Computed values

F vacancy in CsSbF4 in Pbam (site 4g at 0.11 0.72 0) was studied in r²SCAN with HSE06 band edges, where its transition level above valence band (+1/0) equals 3.82 eV, its transition level below conduction band (+1/0) equals 2.03 eV, its transition level above valence band (0/-1) equals 4.04 eV and its transition level below conduction band (0/-1) equals 1.80 eV.
Within r²SCAN, the Hf_{Ga}-Mg_{Ga} associate in monoclinic Ga2O3 is found to have a transition level above valence band (+1/0) of -0.08 eV.
In vacancy in Ba2InGaO5 in Imma was studied in r²SCAN with HSE06 band edges, where its transition level above valence band (+3/+2) equals 0.22 eV, its transition level below conduction band (+3/+2) equals 2.69 eV, its transition level above valence band (-2/-3) equals 1.08 eV and its transition level below conduction band (-2/-3) equals 1.83 eV.
Within HSE, the La_{Zr}-Sr_{Zr} associate in monoclinic ZrO2 (remark: the host may rearrange around La_Zr–Sr_Zr(-1)) is found to have a transition level above valence band (-1/-3) of 1.73 eV and a transition level below conduction band (-1/-3) of 3.48 eV.
Mg on B's site next to interstitial H in BN in F-43m was studied in r²SCAN, where its transition level above valence band (0/-2) equals 4.10 eV.
The point defect Eu_{Zn} in triclinic ZnTaO3F in P-1, triclinic was studied in r²SCAN with HSE06 band edges, where its transition level above valence band (+2/+1) equals 0.85 eV, its transition level below conduction band (+2/+1) equals 5.12 eV, its transition level above valence band (+1/0) equals 3.72 eV and its transition level below conduction band (+1/0) equals 2.26 eV.
The point defect Fe_{In} in c-In2O3 (crystallographic site 8a located at 0, 0, 0) was studied in HSE (remark: further charges may be stable), where its transition level above valence band (+2/+1) equals 0.30 eV, its transition level below conduction band (+2/+1) equals 2.30 eV, its transition level above valence band (+1/0) equals 0.57 eV and its transition level below conduction band (+1/0) equals 2.02 eV.
Within r²SCAN+rVV10 with HSE06 band edges, the point defect Li_{Sr} in tetragonal SrBiS2F in P4/nmm, tetragonal (remark: further charges may be stable; By its imaginary polar vibration the perfect crystal would distort at 0 K, and these numbers are for the undistorted form) is found to have a transition level above valence band (0/-1) of 0.09 eV and a transition level below conduction band (0/-1) of 1.13 eV.